First-principles data

Crystal & Case & Functional & Remark & VRH bulk modulus [GPa] & Shear modulus G (VRH) [GPa] \\
\hline
polar orthorhombic (Pca21) HfO2 with Gd on 3.12% of the cation sites and Nb on 3.12% of the cation sites & stress-free, one quasi-random Hf30GdNbO64 cell & PBEsol & not checked against measurements & 215 & 110 \\
cation-codoped polar orthorhombic HfO2 containing Al (3.12% of cation sites) and Nb (3.12% of cation sites) & σ = 0, single SQS configuration, Hf30AlNbO64 & r²SCAN & not checked against measurements & 208 & 112 \\
cadmium-doped HfO2 in the polar Pca2_1 phase, Cd on 6.25% of cation sites with compensating V_O on 3.12% of O sites & σ = 0, single SQS configuration, Hf30Cd2O62 & r²SCAN & not checked against measurements & 208 & 102 \\
polar orthorhombic (Pca21) Hf0.5Zr0.5O2 with Y on 6.25% of the cation sites and F on 3.12% of the anion sites & σ = 0, single SQS configuration, Hf15Zr15Y2O62F2 & PBEsol & not checked against measurements & 209 & 104 \\
Gd,Ge-codoped polar orthorhombic (Pca2_1) ZrO2 with Gd on 12.5% and Ge on 6.25% of the cation sites and compensating vacancies on 3.12% of the O sites & σ = 0, single SQS configuration, Zr26Gd4Ge2O62 & HSE06 & not checked against measurements; the polar phase is strongly distorted & 174 & 80 \\
tetragonal P42/nmc ZrO2 with La and Nb substituting 3.12% and 3.12% of the cations, respectively & σ = 0, single SQS configuration, Zr30LaNbO64 & r²SCAN+rVV10 & not checked against measurements & 188 & 67 \\
Gd,Ti-codoped polar orthorhombic (Pca2_1) HfO2 with Gd on 6.25% and Ti on 3.12% of the cation sites and compensating vacancies on 1.56% of the O sites & σ = 0, single SQS configuration, Hf29Gd2TiO63 & r²SCAN & not checked against measurements & 207 & 104 \\
cation-codoped polar orthorhombic Hf0.5Zr0.5O2 containing In (3.12% of cation sites) and Ta (3.12% of cation sites) & σ = 0, single SQS configuration, Hf15Zr15InTaO64 & HSE06 & not checked against measurements & 209 & 112 \\